Computed values

* Ag5Au3Sn in Imm2: GGA-PBEsol E_f -0.06 eV/atom
* HgSiO3 in R-3c: MACE-MPA-0 (machine-learned potential) B0 215 GPa
* ZrTiTa2N4 in Pmm2, Mo(Ti) center, on 1 of 4 sublattice sites: optB88-vdW (remark: doubtful: it includes the strain energy of another functional's geometry) energy of substitution 2.73 eV
* Rh3Sn in Fmmm: HSE12 B0 237 GPa
* Ta5Ru3 in P4/mmm, (110) surface plane, slab thickness = 11.2 Å: HISS computed band gap 0.00 eV
* Ti4Al in Imma, (100) surface plane, slab thickness = 6.6 Å: EAM (force field) surface formation energy 1.14 J m-2
* hcp Co in P63/mmc, Sc substituting for Co, 1 in 36: GGA-PBEsol lattice constant a 2.471 angstrom, lattice parameter c 4.000 angstrom, average distance from the impurity site to the 12 nearest atoms 2.544 angstrom, relative variation of the volume per atom 1.862 %
* KLiCrO4 in I-4, (100) surface, 11.0 Å film: r2SCAN+rVV10 electron affinity 2.73 eV
* Sr3Pt4Zn4 in I-42m, neutral Vac(Sr) center, 33-atom supercell: GGA-PBEsol density of states within about 0.4 eV of the Fermi energy 0.359 states/eV per atom
* HgInPSe in R3m, Ga(In) center, 25% Ga doping: r²SCAN computed widest band gap in the vicinity of the Fermi level 0.232 eV, computed energy gap between occupied and unoccupied states 0.232 eV
* Ba2Pb2Hf3ZrO12 in P-4m2: MS1 (remark: doubtful: it includes the strain energy of another functional's geometry) E_f -3.04 eV/atom
* TaMnTe2, neutral Vac(Te) center (4-fold site) in a sheet, 32-atom supercell: HSEsol largest local spin magnetic moment μ_spin 3.558 μ_B
* BaAgP in P6_3/mmc, (11-20) surface plane, slab thickness = 4.4 Å: HSE surface formation energy 0.67 J m-2
* BaZnGa in P63/mmc, (11-20) surface, 10.9 Å film: TM E_vac − EF 2.82 eV
* MgHg2Se3 in Imm2, (010) surface plane, slab thickness = 12.9 Å: HSE electron affinity 4.68 eV
* CaMnF6 in C2/m, (100) surface plane, slab thickness = 7.8 Å: HSE net spin moment 0.38 μB/atom
* ScZrTe in P4/nmm, In(Sc) center, on 1 of 8 sublattice sites: r²SCAN density of states within about 0.4 eV of the Fermi energy 0.751 states/eV per atom
* Ga8Te3Se4S in P1, As(Se) center (site 3 of 4), on 1 of 8 sublattice sites: r2SCAN+D3(BJ) (remark: doubtful: the moment doesn't fit the electron count, so bands are partly filled on this k-mesh) net μ_spin per cell 0.556 μ_B, largest local spin magnetic moment μ_spin 0.054 μ_B
* InAt3 in C2/m, Hg substituting for In, 1 in 8: rVV10 energy of substitution 1.36 eV
* RbKPt2O4 in Amm2, (010) surface, 9.5 Å film: DFT-LDA density of states within about 0.2 eV of the Fermi energy 0.540 states/eV per atom
* dysprosium monosulfide (DyS), film with its surfaces parallel to the (110) planes, ca. 8 Å thick, outermost dysprosium exchanged for yttrium: GGA-PBEsol degree of spin polarisation around EF -80.02 %, largest local spin magnetic moment μ_spin 4.567 μ_B
* MgLa2Al7 in P-4m2, Si(Al) center (site 2 of 5), on 1 of 28 sublattice sites: r²SCAN energy of substitution 0.49 eV
* LaScAl4 in F-43m, Zr(La) center, 25% Zr doping: LAK density of states within about 0.4 eV of the Fermi energy 0.502 states/eV per atom
* SrAuBi in P6_3/mmc, Se(Bi) center, on 1 of 8 sublattice sites: GGA-PBEsol (remark: doubtful) energy of substitution -0.39 eV
* Ru2CuZn9 in P4/mmm, neutral Ru(Zn) center (site 3 of 4), 48-atom supercell: r²SCAN mean outward displacement of first-shell atoms from the defect site 0.000 angstrom, maximum atomic displacement in the host lattice 0.116 angstrom
* NiCu8Al3 in C2, Au(Cu) center (site 5 of 5), on 1 of 32 sublattice sites: r2SCAN+SOC (remark: doubtful: it includes the strain energy of another functional's geometry) energy of substitution -0.07 eV
* TaPdZn2 in P4/mmm, neutral Vac(Pd) center, 32-atom supercell: r²SCAN density of states within about 0.4 eV of the Fermi energy 0.427 states/eV per atom
* HfIr6Ga5 in Immm, neutral Ir-on-Ga antisite (next to 6 Ga and 8 Ir), 24-atom cell, from the pure elements: r²SCAN defect formation energy 1.44 eV
* ScCu5 in F-43m, Ta(Sc) center, on 1 of 4 sublattice sites: r2SCAN+rVV10 density of states within about 0.4 eV of the Fermi energy 0.479 states/eV per atom
* AgSbF6 in Fm-3m: GGA-PBEsol E_f -2.00 eV/atom
* Co2PtNi3Al6, film with its surfaces parallel to the (100) planes, thickness ≈ 12 Å, indexed as {102} in the underlying tetragonal cell, Ru substituted for the outermost Co: HSE12 net spin moment 0.18 μB/atom
* Pd6Au5In in Immm: GGA-PBEsol (remark: without LO-TO splitting) highest Γ-point phonon frequency 195 cm⁻¹